* monoclinic Ag2 Ge1 Hg1 S3 Te1 [Cm, #8], point defect Cl(Te), 1 in 4: HSE06 substitution energy E_sub 0.1 eV
* In2Ga3P2As3 [Cm], Ge substituting for In (next to 3 As and 1 P), 1 in 6: vdW-DF3-opt2 (remark: doubtful: it includes the strain energy of another functional's geometry) substitution energy E_sub 0.6 eV
* tetragonal Ag2 Pd1 Y3 [P4/mmm, #123], point defect Pt(Pd), 1 in 4: MACE-MPA-0 (machine-learned potential) substitution energy E_sub -0.7 eV
* trigonal Al1 Co2 Si2 [P-3m1, #164], point defect Sb(Co), 1 in 12: HSE06 substitution energy E_sub 4.5 eV